Formula & Space group & System & Method & Remark & Specific surface energy [J/m^2] \\
\hline
InGaPSb(11-20) slab & P3m1, no. 156 & 4.2 Å film & LDA & doubtful: it includes the strain energy of another functional's geometry & 0.42 \\
RuIrNiCu(110) slab & Pmm2, no. 25 & 8.7 Å film & PET-OMat-S (machine-learned potential) & - & 2.02 \\
γ-TiCu(100) slab & - & 7.8 Å film & PBEsol & doubtful: it includes the strain energy of another functional's geometry & 2.29 \\
RuNiGe$_2$(110) slab & P4/mmm, no. 123 & 4.3 Å film & PBE & - & 0.80 \\